Computed values

| compound | symmetry | system | functional | remark | result |
|---|---|---|---|---|---|
| L12 NbRh3 | - | - | r2SCAN+SOC | not checked against measurements | electron-phonon coupling parameter 0.257; transport e-ph coupling strength λtr 0.255; ωln (log-averaged phonon frequency) 21.0 meV |
| gaseous NiCl2(NCMe) | - | name: (acetonitrile)dichloronickel | r2SCAN-D4//ωB97X-D3(BJ) | not checked against measurements | vertical ionization energy 9.11 eV; IP_ad 9.31 eV; vertical electron affinity 1.80 eV; adiabatic electron affinity (anion is a weakly bound complex of fragments) 2.19 eV; anion VDE (anion is a weakly bound complex of fragments) 3.28 eV |
| alpha-quartz SiO2 | P3221 | B on Si's site next to C on O's site, in its lowest form at each charge | HSE06 | its two charges lie on unlike sites or axes; not checked against measurements | ε(0/-) − Ev 5.18 eV; linear pressure coefficient of ε(0/-1) − E_VBM 109 meV/GPa; pressure dependence of the (0/-1) level depth below EC, d(EC − ET)/dP -4 meV/GPa |
| the reaction Ru(PhEt)(chd)* → Ru(PhEt)* + chd* on Ru(0001) precovered with 7.5 NH per nm² | - | 1.59 nm² cell, PhEt: ethylbenzene, chd: 1,3-cyclohexadiene | harmonic transition-state theory on rev-vdW-DF2 | this method missed its lab check on clean surfaces' barriers; DFT didn't follow the whole path; may be too fast, as any rise to the separated fragments isn't counted | base-10 logarithm of the forward reaction rate constant in s⁻¹ at 200 °C -9.8; base-10 logarithm of the forward reaction rate constant in s⁻¹ at 300 °C -5.9; base-10 logarithm of the forward reaction rate constant in s⁻¹ at 400 °C -3.1; log10 γ (reaction probability per gas-phase collision with the surface, no blocking by the layer, 300 °C) -15.9 |
| baddeleyite-type HfO2 | - | substitutional Sn impurity at the Hf site complexed with an O vacancy defect, charge +1, spin 1/2, on the O site with 3 Hf at a mean 2.08 Å, about C1 symmetry, nucleus: Sn with 6 O at 2.07 to 2.33 Å, part of the defect and with the most spin | HSE06 | this charge is never the stable one | spin density integrated over the atom's Voronoi cell 0.409 electrons; spin-up minus spin-down s occupation in the atom's PAW sphere 0.243 electrons; site-projected net spin of p character (PAW sphere) 0.079 electrons; d-projected spin magnetization within the atom's PAW sphere 0.020 electrons; f component of the site's PAW-sphere spin magnetisation 0.002 electrons |
| amorphous InGaZnO4 generated with a cooling rate of 270 K/ps | - | O atom (bonded to 2 In and 1 Ga; 2.82 Å from the defect) at an O vacancy holding one H (charge -1; as H on metal; the missing O was bonded to 2 In, 1 Ga and 1 Zn; nearest metals Ga at 1.8 Å, Zn at 1.9 Å, In at 2.3 Å, In at 3.5 Å and In at 3.6 Å) | LAK on r2SCAN geometries | such values missed their lab check; a learned potential made the glass; metals trap two of the electrons, and in HSE06 such forms are almost never as stable as charge +1; includes a lasting rearrangement of the glass | ¹⁷O quadrupolar coupling constant C_Q 5.13 MHz |
| Cu(100)-supported Ir4 cluster | - | lowest-energy non-flat-lying structure | r2SCAN+rVV10 | - | d_min(Ir-Ir) in the cluster 2.41 Å; nearest-neighbour distance to surface Cu 2.44 Å; Bader net charge on the supported cluster (positive = electron-deficient) -0.83 e; μ_spin(cluster), Hirshfeld 2.7 Bohr magnetons; metal–support adhesion energy of the whole cluster, with the free cluster held in its adsorbed shape (positive if bound) 10.54 eV |
| gas-phase reaction Sn(OiPr)4 → Sn(OiPr)3 + OiPr | - | - | ωB97M(2)//PBE0-D3(BJ) | not checked against measurements | BDE at 298 K 332.3 kJ/mol |